DFT results

| Formula | Space group | System | Functional | Remark | Frequency up to which the spectral thermal conductivity integrates to 50% of κ_lat [THz] | Phonon mean free path (MFP) at which cumulative κ reaches 50% of the total [nm] |
|---|---|---|---|---|---|---|
| 3C-silicon carbide | F-43m | boron at an interstitial site, q = +3, defect density 1×10²⁰ cm⁻³, RTA at 300 K, without phonon-carrier scattering | PBEsol (partly with r²SCAN force constants) + T-matrix and Boltzmann transport | the same calculation in r2SCAN missed its lab check on dopants that give free carriers; the defect's scattering is probably a little low; may not be converged in the phonon mesh | 4.0 | 940 |